According to PBE0-D3(BJ)//ωB97X-D3(BJ), gaseous ScF2 (name: scandium difluoride) has an adiabatic ionization energy of 7.02 eV.
According to rev-vdW-DF2, an ordered monolayer of the thiol C11H24S (R-SH → RS* + ½ H2, R = undecyl) on bare Cu(111) (3.64 molecules per nm², 1 per cell) (remark: this kind of calculation missed its lab check; without the metal adatoms that real thiolates bind; such tilts were far too large) has a tilt angle of the tails relative to the surface normal of 53 degrees.
At the PBEsol level, Hf0.75Zr0.25O2:Sr (3.12 cat%) in the monoclinic P21/c phase with compensating V_O on 1.56% of sites (cell and ions relaxed to zero stress, single Hf23Zr8SrO63 SQS cell) (remark: not checked against measurements) shows an ε_∞ (mean) of 4.98.
At the optB88-vdW//rev-vdW-DF2 level, the reaction CH3CH* + O* → CH2CH* + OH* on Ru(10-11) (remark: the same calculation in rev-vdW-DF2 missed its lab check) shows an E_a relative to separately adsorbed reactants of 1.31 eV.
According to ωB97M-V//ωB97X-D3(BJ), the gas-phase dissociation MoCl3(NEtMe) → MoCl3 + NEtMe (remark: not checked against measurements) has a bond dissociation energy (BDE) at 0 K of 2.80 eV.
At the r2SCAN+rVV10//rev-vdW-DF2 level, the reaction acac* + N2H4* → Hacac* + NH2NH* on Rh(111) (Hacac: acetylacetone (enol), acac: acetylacetonate) (remark: the same calculation in rev-vdW-DF2 missed its lab check; a lower minimum lies just before the saddle; the slab's lower magnetic state isn't used) shows an E_a relative to separately adsorbed reactants of 0.28 eV.
According to HSE06 on r2SCAN geometries, an In atom (neighbours O at 2.12, 2.21, 2.22, 2.25 and 2.46 Å; H at 1.79 Å; nearest metal Ga at 3.09 Å; 1.79 Å from the defect) at an O vacancy holding two H (charge 0; as two H on metals; the missing O was bonded to 2 In, 1 Ga and 1 Zn; nearest metals Ga at 1.8 Å, In at 2.2 Å, In at 2.3 Å, Zn at 2.3 Å and In at 3.6 Å) in amorphous InGaZnO4 generated with a cooling rate of 270 K/ps (remark: such values missed their lab check, which had only other elements; a learned potential made the glass) has a ¹¹⁵In nuclear quadrupole coupling constant (C_Q) of -364 MHz and an electric field gradient asymmetry parameter of 0.40.
According to ωB97M-V/SMD//B3LYP-D4 with 12 explicit outer waters, [Pt(OH)3(H2O)3]⁺(aq) = [Pt(OH)4(H2O)2](aq) + H⁺(aq) (remark: this method missed its lab check; the method's mean absolute error on like measurements is 1.6 log units) has a pK_a at 25 °C of 4.5 and a standard free energy of reaction (ΔG°_r, 25 °C) of 25.9 kJ mol⁻¹.